Calculated properties

We ran HISS on the Ti-for-Si substitution in the near-interface region of SiO2 on polar-oriented 4H-SiC (in 4H-SiC, 1.3 Å from C-face SiO2/4H-SiC(000-1) interface 2, site coordinated by 4 C) (remark: one site in one model; includes a wider rearrangement of the stack; its depth differs with its charge) and found that its effective correlation energy U for defect charge q = -1 is -0.10 eV.